crystal, space group, functional, result
SiGe7, R3, PBE, density 5.189 g/cm³; mean distance to the nearest neighbour 2.458 Å; lattice constant a 9.885 Å; lattice constant c 6.087 Å; mean distance from Si to its 4 nearest neighbours 2.458 Å; mean distance from Ge to its 4 nearest neighbours 2.511 Å
GaIn3Se5S, P1, PBE, density 5.595 g/cm³; mean distance to the nearest neighbour 2.615 Å; lattice constant a 6.827 Å; lattice constant b 6.860 Å; lattice constant c 7.267 Å; mean distance from S to its 4 nearest neighbours 2.666 Å
Pd6Si2Ge, P-6, PBEsol, density 9.964 g/cm³; mean distance to the nearest neighbour 2.477 Å; lattice constant a 6.555 Å; lattice constant c 3.436 Å; mean distance from Ge to its 9 nearest neighbours 2.640 Å; mean distance from Si to its 9 nearest neighbours 2.505 Å
Cd8Zn4Se5S3Te4, P1, PBEsol, density 5.532 g/cm³; mean distance to the nearest neighbour 2.516 Å; lattice constant a 8.099 Å; lattice constant b 8.502 Å; lattice constant c 10.99 Å; mean distance from Se to its 4 nearest neighbours 2.575 Å
Th-Cd-Cu compound Th4CdCu, I422, r2SCAN, density 11.07 g/cm³; mean distance to the nearest neighbour 3.080 Å; mean distance from Cu to its 10 nearest neighbours 3.140 Å; mean distance from Cd to its 10 nearest neighbours 3.140 Å
Rh-Co-Ni-Ti compound Rh2CoNiTi4, P4/mmm, PBEsol, density 7.778 g/cm³; mean distance to the nearest neighbour 2.609 Å; lattice constant a 6.090 Å; lattice constant c 2.964 Å; mean distance from Ti to its 8 nearest neighbours 2.614 Å
K9Te3HF2, P-3m1, PBEsol, density 2.981 g/cm³; mean distance to the nearest neighbour 2.825 Å; lattice constant a 7.407 Å; lattice constant c 9.071 Å; mean distance from F to its 6 nearest neighbours 2.604 Å; mean distance from H to its 6 nearest neighbours 2.648 Å
Sr-Ca compound SrCa7, P-6m2, PBEsol, density 1.816 g/cm³; mean distance to the nearest neighbour 3.867 Å; lattice constant a 7.771 Å; lattice constant c 6.436 Å; mean distance from Sr to its 12 nearest neighbours 3.912 Å; mean distance from Ca to its 12 nearest neighbours 3.903 Å